{"formula": "bare (111) face of copper", "case": "reaction HfCl4 → HfCl3* + Cl* at a full inhibitor layer of CF3C2H4SH (bound by CF3C2H4SH → C3H4SF3* + ½ H2; 6.1 per nm²), cell footprint 1.48 nm²", "xc": "r2SCAN+rVV10", "remark": "not checked against measurements; a surface atom is drawn up, over an unknown barrier", "reaction energy (from the separated reactants to the adsorbed products) [eV]": 2.68}
{"formula": "bare (110) face of molybdenum", "case": "reaction Mo(CO)6 → Mo(CO)5* + CO* at a full inhibitor layer of iodoethane (bound by EtI → C2H5* + I*; 2.6 per nm²), less one molecule per cell,, A = 1.54 nm², P = 10 Pa", "xc": "transition-state theory on rev-vdW-DF2//r2SCAN+rVV10", "remark": "not checked against measurements; from a constrained structure, not a true saddle; other bonds change too; the inhibitors move aside, over an unknown barrier; the rate leaves out the wait in a deeper state, so may be far too fast; the top is only an upper limit; the top may be a constrained point on the way into the layer; with estimated vibrations", "log10 of the reverse rate constant in s⁻¹ (250 °C)": -11.1, "log10 of the reaction probability per collision (250 °C)": 0.0}
{"formula": "amorphous HfO₂ at 6.7 OH per nm² with surface O-MoOF₃* formed via O-H* + MoOF₄ → O-MoOF₃* + HF", "case": "reaction MoOF3* + H2 → MoHF3(OH)*, A = 1.19 nm², P = 10 Pa", "xc": "transition-state theory on HSE06-D3(BJ)//r2SCAN+rVV10", "remark": "not checked against measurements; one patch of a glass that a learned potential made; the precursor's own reaction is doubtful; the product can fall back, so it assumes a further step that takes 1 s; with estimated vibrations", "log10 of the net rate per site in s⁻¹, ignoring competing reactions (150 °C)": -18.9, "log10 of the net rate per site in s⁻¹, ignoring competing reactions (250 °C)": -16.2, "log10 of the net rate per site in s⁻¹, ignoring competing reactions (350 °C)": -15.3, "log10 of the net rate per site in s⁻¹, ignoring competing reactions (450 °C)": -14.5}
{"formula": "H/O/TiN(111) with a full O layer on the next-layer N sites and an H:O ratio of 1:3, H sitting on O", "case": "reaction O-H* + Hf(MeCp)2Me2 → O-Hf(MeCp)2Me* + CH4 (Hf(MeCp)2Me2 = dimethylbis(methylcyclopentadienyl)hafnium), A = 1.62 nm², P = 10 Pa", "xc": "transition-state theory on r2SCAN+rVV10", "remark": "this method missed its lab check on sticking probabilities; a higher saddle may lie on the way", "Arrhenius activation energy of the reaction from the adsorbed state (250 °C) [eV]": 0.62, "log10 of the prefactor of the reaction from the adsorbed state in s⁻¹ (250 °C)": 12.1, "log10 of the rate constant of the reaction from the adsorbed state in s⁻¹ (250 °C)": 6.2, "log10 of the reaction probability per collision (250 °C)": -2.0}
{"formula": "bare Ru(0001)", "case": "reaction HfCl4 → HfCl3* + Cl* at a full inhibitor layer of CF3C2H4SH (bound by CF3C2H4SH → C3H4SF3* + ½ H2; 5.7 per nm²), less one molecule per cell,, 1.57 nm² cell, gas at 10 Pa", "xc": "transition-state theory on r2SCAN+rVV10", "remark": "not checked against measurements; from a constrained structure, not a true saddle; the inhibitors move aside, over an unknown barrier; the reference layer relaxed to a lower form; the top may be a constrained point on the way into the layer; with estimated vibrations", "log10 of the prefactor of the reaction from the adsorbed state in s⁻¹ (250 °C)": 12.4, "log10 of the rate constant of the reaction from the adsorbed state in s⁻¹ (250 °C)": 4.5}
{"formula": "bare W(110)", "case": "reaction Ru(acac)3 → Ru(acac)2* + acac* (Ru(acac)3 = tris(acetylacetonato)ruthenium), 1.48 nm² cell, gas at 10 Pa", "xc": "transition-state theory on r2SCAN+rVV10", "remark": "this method missed its lab check on sticking probabilities; a higher saddle may lie on the way; a lower path may exist; a structure isn't fully relaxed; crowded by its periodic images; the adsorbed molecule has a nearly broken bond; the product can fall back, so it assumes a further step that takes 1 s", "log10 of the net rate per site in s⁻¹, ignoring competing reactions (150 °C)": -6.7, "log10 of the net rate per site in s⁻¹, ignoring competing reactions (250 °C)": -5.0, "log10 of the net rate per site in s⁻¹, ignoring competing reactions (350 °C)": -3.8, "log10 of the net rate per site in s⁻¹, ignoring competing reactions (450 °C)": -3.0}
{"formula": "amorphous Al₂O₃ (7.2 OH per nm²) after chemisorption of cyclopentadienylcobalt dicarbonyl as O-Co(CO)₂* at O-H* sites with release of CpH", "case": "H2 adsorbed, A = 1.11 nm², P = 10 Pa", "xc": "transition-state theory on optB88-vdW//r2SCAN+rVV10", "remark": "not checked against measurements; one patch of a glass that a learned potential made; the slab has a lower form", "log10 of the equilibrium fractional coverage by the intact molecule, ignoring reactions (250 °C)": -8.1}
{"formula": "Ge(100)-(2×1):H with one H per dimer atom", "case": "MoF6 adsorbed, A = 1.28 nm², P = 10 Pa", "xc": "transition-state theory on r2SCAN+rVV10", "remark": "not checked against measurements; an electron probably moves on adsorption", "log10 of the equilibrium fractional coverage by the intact molecule, ignoring reactions (250 °C)": -4.9}
{"formula": "disordered RuO2 layer on Ru(0001), with 3.8 OH per nm² (a model of ruthenium's native oxide)", "case": "bis(cyclopentadienyl)cobalt adsorbed, 1.57 nm² cell", "xc": "transition-state theory on optB88-vdW//r2SCAN+rVV10", "remark": "not checked against measurements; crowded by its periodic images; its electronic state is in doubt; one patch of a glass that a learned potential made; the adsorbed molecule is an ion", "Arrhenius activation energy of molecular desorption (250 °C) [eV]": 2.20, "log10 of the rate constant of molecular desorption in s⁻¹ (150 °C)": -7.5, "log10 of the rate constant of molecular desorption in s⁻¹ (250 °C)": -2.4, "log10 of the rate constant of molecular desorption in s⁻¹ (350 °C)": 1.0, "log10 of the rate constant of molecular desorption in s⁻¹ (450 °C)": 3.4}
{"formula": "amorphous InGaZnO₄ with 6.9 OH/nm²", "case": "reaction O-H* + Ru(dmbd)(CO)3 → O-Ru(CO)3(dmbd·H)* (Ru(dmbd)(CO)3 = tricarbonyl(2,3-dimethylbutadiene)ruthenium), cell footprint 1.16 nm²", "xc": "HSE06-D3(BJ)//r2SCAN+rVV10", "remark": "r2SCAN+rVV10 missed its lab check on barriers; a lower path may exist; one patch of a glass that a learned potential made; the slab has a lower form", "activation barrier (from the adsorbed state) [eV]": 1.81, "transition-state energy (relative to the separated reactants) [eV]": 0.85}
{"formula": "hydroxylated monoclinic ZrO2(-111), with 4.5 bridging OH per nm², carrying the product of O-H* + MoO2Br2 → O-MoO2Br* + HBr", "case": "H2 adsorbed, 1.33 nm² cell", "xc": "r2SCAN+rVV10", "shortest distance from the molecule's H to the surface's Zr [Å]": 2.56, "net Bader charge of the adsorbed molecule [e]": 0.01}
{"formula": "methylated a-SiO₂ representing SiOCH, with surface densities of 2.8 nm⁻² for Si-CH₃ and 1.4 nm⁻² for OH", "case": "reaction O-H* + Ir(MeCp)(chd) → O-Ir(chd)* + MeCpH (Ir(MeCp)(chd) = (1,3-cyclohexadiene)(methylcyclopentadienyl)iridium), A = 1.45 nm², P = 10 Pa", "xc": "transition-state theory on ωB97M-V//r2SCAN+rVV10", "remark": "r2SCAN+rVV10 missed its lab check on sticking probabilities; one patch of a glass that a learned potential made; the slab may have a lower form", "Arrhenius activation energy of the reaction from the adsorbed state (250 °C) [eV]": 1.76, "log10 of the rate constant of the reaction from the adsorbed state in s⁻¹ (250 °C)": -4.2, "log10 of the reverse rate constant in s⁻¹ (250 °C)": 6.8, "log10 of the reaction probability per collision (250 °C)": -15.0}
{"formula": "amorphous Si3N4 with 4.3 NH2 and 4.3 NH per nm², carrying the product of CoCp(CO)2 → Co(C5H5)(CO)* + CO", "case": "reaction Co(C5H5)(CO)* + H2 → CoH(C5H5)(CO)* + H* (with that H on an atom that held the fragment), 1.16 nm² cell", "xc": "r2SCAN+rVV10", "remark": "not checked against measurements; a spin crossing wasn't calculated; from a constrained structure, not a true saddle; its edge-sharing tetrahedra may be unusually reactive; its electronic state is in doubt; one patch of a glass that a learned potential made; the precursor's own reaction is doubtful; the slab has a lower form", "activation barrier (from the adsorbed state) [eV]": 0.38, "transition-state energy (relative to the separated reactants) [eV]": 0.27}
{"formula": "a-MoO₃ surface (4.1 OH nm⁻²) representing the native oxide of molybdenum", "case": "reaction C2H5O* + H2O → EtOH + OH* at a full inhibitor layer of ethanol (bound by EtOH + OH* → C2H5O* + H2O; 3.4 per nm²), cell footprint 1.46 nm²", "xc": "r2SCAN+rVV10", "remark": "this method missed its lab check on layers' densities and losses; one patch of a glass that a learned potential made", "activation barrier (from the adsorbed state) [eV]": 0.76, "transition-state energy (relative to the separated reactants) [eV]": 0.25, "reaction energy (from the separated reactants to the separated products) [eV]": 0.08}
{"formula": "2×1 reconstruction of Si(100) with one OH and one H coadsorbed on each dimer and OH at the same end of every dimer in a row", "case": "methoxo(methyl)bis(methylcyclopentadienyl)hafnium adsorbed, cell footprint 1.18 nm²", "xc": "transition-state theory on optB88-vdW//r2SCAN+rVV10", "remark": "not checked against measurements", "Arrhenius activation energy of molecular desorption (250 °C) [eV]": 1.12, "log10 of the rate constant of molecular desorption in s⁻¹ (150 °C)": 6.8, "log10 of the rate constant of molecular desorption in s⁻¹ (250 °C)": 9.4, "log10 of the rate constant of molecular desorption in s⁻¹ (350 °C)": 11.1, "log10 of the rate constant of molecular desorption in s⁻¹ (450 °C)": 12.3}
{"formula": "OH-terminated hexagonal La₂O₃(0001) at a coverage of 10.0 OH nm⁻²", "case": "tricarbonyl(2,3-dimethylbutadiene)ruthenium adsorbed, cell footprint 1.20 nm²", "xc": "rev-vdW-DF2//r2SCAN+rVV10", "remark": "not checked against measurements; the slab has a lower form; the surface has many forms, and lower ones may exist", "molecular adsorption energy (negative if bound) [eV]": -0.64}
{"formula": "w-CoO(0001) with a bridging OH density of 5.7 × 10¹⁴ cm⁻² (Co native oxide model)", "case": "reaction O-H* + Ru(tmm)(CO)3 → O-Ru(CO)3(tmm·H)* (Ru(tmm)(CO)3 = tricarbonyl(trimethylenemethane)ruthenium) at a full inhibitor layer of 3-hexyne (bound by hexyne + H* → C6H11*; 2.8 per nm²), A = 1.40 nm², P = 10 Pa", "xc": "transition-state theory on HSE06-D3(BJ)//r2SCAN+rVV10", "remark": "not checked against measurements; from a constrained structure, not a true saddle; with estimated vibrations", "Arrhenius activation energy of the reaction from the adsorbed state (250 °C) [eV]": 3.72, "log10 of the rate constant of the reaction from the adsorbed state in s⁻¹ (250 °C)": -22.9, "log10 of the reaction probability per collision (250 °C)": -38.0}
{"formula": "bare (111) face of rhodium", "case": "reaction Ru(tmm)(CO)3 → C7H5O3Ru* + H* (by C-H scission; Ru(tmm)(CO)3 = tricarbonyl(trimethylenemethane)ruthenium) at a full inhibitor layer of aniline (bound by aniline → C6H6N* + ½ H2; 3.0 per nm²), A = 0.99 nm², P = 10 Pa", "xc": "transition-state theory on optB88-vdW//r2SCAN+rVV10", "remark": "not checked against measurements; its electronic state is in doubt; r2SCAN+rVV10's magnetism here may be an artefact; with estimated vibrations", "Arrhenius activation energy of the reaction from the adsorbed state (250 °C) [eV]": 1.92, "log10 of the rate constant of the reaction from the adsorbed state in s⁻¹ (250 °C)": -7.2, "log10 of the reverse rate constant in s⁻¹ (250 °C)": 9.3, "log10 of the reaction probability per collision (250 °C)": -17.0}